Simulation summary

According to HSE06 on r2SCAN+rVV10 geometries, Lu-substituted wurtzite GaN (33.3% cation-site substitution) ((0001) film, +3% biaxial strain, Ga32Lu16N48 SQS cell, homogeneous polarization switching via the h-BN-like structure) has a calculated VBM–CBM gap (at the transition state) of 2.37 eV.